Calculated properties

When wurtz-stannite AgCd$_2$GaS$_4$ ((001) plane strained biaxially by -1.5%) is calculated with DFT-HSE06, the theoretical minimum vertical band gap is 2.224 eV. As measured, unstrained AgCd2GaS4 (orthorhombic, Pmn21) has an optical gap of 2.15 eV (300 K). We ran DFT (LDA) on rhombohedral SbNiF$_6$ [R-3] (at a pressure of 3 GPa) and found that its theoretical electronic band gap is 0.00 eV.